Calculated properties

DFT (r2SCAN) predicts that B-doped wurtzite GaN with B on 16.7% of cation sites ((0001) film at +3% biaxial strain, one quasi-random Ga40B8N48 cell, single domain) (remark: the same calculation in r2SCAN+rVV10 missed its lab check) has an effective thin-film piezoelectric coefficient d33,f (substrate-clamped, along the surface normal) of 2.68 pm/V.
DFT (LDA) gives B-doped wurtzite Al0.75Sc0.25N with B on 8.33% of cation sites ((0001) film at -1% biaxial strain, one quasi-random Al32Sc12B4N48 cell, single domain) (remark: the same calculation in r2SCAN+rVV10 missed its lab check) an effective thin-film piezoelectric coefficient d33,f (substrate-clamped, along the surface normal) of 8.90 pm/V.
DFT (LDA) predicts that polar o-ZrO2 with 6.25% of the cations replaced by Sc and 1.56% of the O sites left vacant as compensation ((001) film at -1% biaxial strain, one quasi-random Zr30Sc2O63 cell, single domain, axis 1 the long one and 3 along the polarization as counted from fluorite) (remark: not checked against measurements) has an effective thin-film piezoelectric coefficient d33,f (substrate-clamped, along the surface normal) of -3.22 pm/V.
DFT (PBEsol) predicts that wurtzite AlN with oxygen substituted on 6.25% of anion sites and a compensating cation-vacancy concentration of 2.08% of cation sites ((0001) film at +1% biaxial strain, Al47N45O3 cell, single domain) (remark: the same calculation in r2SCAN+rVV10 missed its lab check) has an effective thin-film piezoelectric coefficient d33,f (substrate-clamped, along the surface normal) of 5.72 pm/V.
DFT (PBEsol) gives polar orthorhombic (Pca21) HfO2 with Al on 6.25% of the cation sites and Ta on 6.25% of the cation sites ((001) film at 0% biaxial strain, one quasi-random Hf28Al2Ta2O64 cell, single domain, axis 1 the long one and 3 along the polarization as counted from fluorite) (remark: not checked against measurements) an effective thin-film piezoelectric coefficient d33,f (substrate-clamped, along the surface normal) of -3.80 pm/V.
DFT (r2SCAN) predicts that wurtzite GaN with Lu on 16.7% of the cation sites ((0001) film at +1% biaxial strain, one quasi-random Ga40Lu8N48 cell, single domain) (remark: the same calculation in r2SCAN+rVV10 missed its lab check) has an effective thin-film piezoelectric coefficient d33,f (substrate-clamped, along the surface normal) of 5.12 pm/V.
DFT (LDA) predicts that wurtzite AlN with Zr on 6.25% of the cation sites and compensating vacancies on 2.08% of the cation sites ((0001) film at +3% biaxial strain, one quasi-random Al44Zr3N48 cell, single domain) (remark: the same calculation in r2SCAN+rVV10 missed its lab check) has an effective thin-film piezoelectric coefficient d33,f (substrate-clamped, along the surface normal) of 14.27 pm/V.
r2SCAN+rVV10 predicts that polar o-HfO2 with 6.25% of the cations replaced by Gd and 1.56% of the O sites left vacant as compensation ((111) film at -2% biaxial strain, one quasi-random Hf30Gd2O63 cell, single domain, axis 1 the long one and 3 along the polarization as counted from fluorite) (remark: not checked against measurements) has an effective thin-film piezoelectric coefficient d33,f (substrate-clamped, along the surface normal) of -3.28 pm/V.
r2SCAN+rVV10 gives polar o-HfO2 with 18.8% of the cations replaced by Cr and 4.69% of the O sites left vacant as compensation (stress-free, one quasi-random Hf26Cr6O61 cell, single domain, axis 1 the long one and 3 along the polarization as counted from fluorite) (remark: not checked against measurements) an effective piezoelectric coefficient d33,f of a clamped film along c of -5.11 pm/V.
DFT (PBEsol) predicts that polar o-ZrO2 with 3.12% of the cations replaced by Mg and 1.56% of the O sites left vacant as compensation ((111) film at -1% biaxial strain, one quasi-random Zr31MgO63 cell, single domain, axis 1 the long one and 3 along the polarization as counted from fluorite) (remark: not checked against measurements) has an effective thin-film piezoelectric coefficient d33,f (substrate-clamped, along the surface normal) of -2.70 pm/V.
DFT (LDA) predicts that polar orthorhombic (Pca21) ZrO2 with La on 12.5% of the cation sites and Nb on 12.5% of the cation sites (stress-free, one quasi-random Zr24La4Nb4O64 cell, single domain, axis 1 the long one and 3 along the polarization as counted from fluorite) (remark: not checked against measurements) has an effective piezoelectric coefficient d33,f of a clamped film along c of -5.28 pm/V.
DFT (LDA) gives wurtzite GaN alloyed with Zn and Hf at 8.33% and 8.33% of the cation sites, respectively ((0001) film at -2% biaxial strain, one quasi-random Ga40Zn4Hf4N48 cell, single domain) (remark: the same calculation in r2SCAN+rVV10 missed its lab check) an effective thin-film piezoelectric coefficient d33,f (substrate-clamped, along the surface normal) of 2.12 pm/V.
r2SCAN+rVV10 predicts that Ge-alloyed polar Pca2₁ Hf0.5Zr0.5O2 with Ge on 6.25% of cation sites ((111) film at +2% biaxial strain, one quasi-random Hf15Zr15Ge2O64 cell, single domain, axis 1 the long one and 3 along the polarization as counted from fluorite) (remark: not checked against measurements; functionals disagree widely) has an effective thin-film piezoelectric coefficient d33,f (substrate-clamped, along the surface normal) of -0.51 pm/V.
DFT (r2SCAN) gives wurtzite AlN alloyed with Ca and Hf at 8.33% and 8.33% of the cation sites, respectively ((0001) film at -1% biaxial strain, one quasi-random Al40Ca4Hf4N48 cell, single domain) (remark: the same calculation in r2SCAN+rVV10 missed its lab check) an effective thin-film piezoelectric coefficient d33,f (substrate-clamped, along the surface normal) of 4.59 pm/V.
DFT (PBEsol) predicts that polar orthorhombic (Pca21) HfO2 with Y on 6.25% of the cation sites and Nb on 6.25% of the cation sites ((001) film at +2% biaxial strain, one quasi-random Hf28Y2Nb2O64 cell, single domain, axis 1 the long one and 3 along the polarization as counted from fluorite) (remark: not checked against measurements) has an effective thin-film piezoelectric coefficient d33,f (substrate-clamped, along the surface normal) of -6.19 pm/V.
DFT (r2SCAN) predicts that Ca-doped wurtzite ZnO with Ca on 8.33% of cation sites ((0001) film at +3% biaxial strain, one quasi-random Zn44Ca4O48 cell, single domain) (remark: the same calculation in r2SCAN+rVV10 missed its lab check) has an effective thin-film piezoelectric coefficient d33,f (substrate-clamped, along the surface normal) of 13.85 pm/V.
DFT (LDA) gives wurtzite AlN with Lu on 16.7% of the cation sites ((0001) film at +3% biaxial strain, one quasi-random Al40Lu8N48 cell, single domain) (remark: the same calculation in r2SCAN+rVV10 missed its lab check) an effective thin-film piezoelectric coefficient d33,f (substrate-clamped, along the surface normal) of 13.56 pm/V.
r2SCAN+rVV10 predicts that polar o-ZrO2 with 6.25% of the cations replaced by Al and 1.56% of the O sites left vacant as compensation ((001) film at +1% biaxial strain, one quasi-random Zr30Al2O63 cell, single domain, axis 1 the long one and 3 along the polarization as counted from fluorite) (remark: not checked against measurements) has an effective thin-film piezoelectric coefficient d33,f (substrate-clamped, along the surface normal) of -3.84 pm/V.
DFT (r2SCAN) gives wurtzite AlN alloyed with Ca and Ti at 16.7% and 16.7% of the cation sites, respectively ((0001) film at -3% biaxial strain, one quasi-random Al32Ca8Ti8N48 cell, single domain) (remark: the same calculation in r2SCAN+rVV10 missed its lab check) an effective thin-film piezoelectric coefficient d33,f (substrate-clamped, along the surface normal) of 2.86 pm/V.
DFT (LDA) predicts that polar orthorhombic (Pca21) Hf0.5Zr0.5O2 with La on 6.25% of the cation sites and compensating vacancies on 1.56% of the O sites ((111) film at +2% biaxial strain, one quasi-random Hf15Zr15La2O63 cell, single domain, axis 1 the long one and 3 along the polarization as counted from fluorite) (remark: not checked against measurements) has an effective thin-film piezoelectric coefficient d33,f (substrate-clamped, along the surface normal) of -0.58 pm/V.
r2SCAN+rVV10 gives polar o-Hf0.5Zr0.5O2 with 12.5% of the cations replaced by Ga and 3.12% of the O sites left vacant as compensation ((111) film at +2% biaxial strain, one quasi-random Hf14Zr14Ga4O62 cell, single domain, axis 1 the long one and 3 along the polarization as counted from fluorite) (remark: not checked against measurements; the polar phase is strongly distorted) an effective thin-film piezoelectric coefficient d33,f (substrate-clamped, along the surface normal) of 1.31 pm/V.
r2SCAN+rVV10 gives polar o-HfO2 with 9.38% of the cations replaced by Sr and 4.69% of the O sites left vacant as compensation (stress-free, one quasi-random Hf29Sr3O61 cell, single domain, axis 1 the long one and 3 along the polarization as counted from fluorite) (remark: not checked against measurements; the polar phase is strongly distorted; functionals disagree widely) an effective piezoelectric coefficient d33,f of a clamped film along c of -1.88 pm/V.
DFT (PBEsol) predicts that polar o-HfO2 with 6.25% of the cations replaced by La and 1.56% of the O sites left vacant as compensation ((001) film at +1% biaxial strain, one quasi-random Hf30La2O63 cell, single domain, axis 1 the long one and 3 along the polarization as counted from fluorite) (remark: not checked against measurements) has an effective thin-film piezoelectric coefficient d33,f (substrate-clamped, along the surface normal) of -4.93 pm/V.
r2SCAN+rVV10 gives wurtzite GaN with In on 8.33% of the cation sites ((0001) film at +2% biaxial strain, one quasi-random Ga44In4N48 cell, single domain) (remark: this method missed its lab check) an effective thin-film piezoelectric coefficient d33,f (substrate-clamped, along the surface normal) of 3.19 pm/V.